First-principles data

According to LAK on r²SCAN geometries, an O atom (bonded to 1 In, 1 Ga and 1 Zn at 1.81 to 2.09 Å) in low-density a-InGaZnO4 (ρ = 4.75 g/cm³) (non-defective cell, melt-quench realization 6) (remark: such values missed their lab check; a learned potential made the glass) has an electric quadrupole coupling constant C_Q of the O-17 nucleus of 4.17 MHz.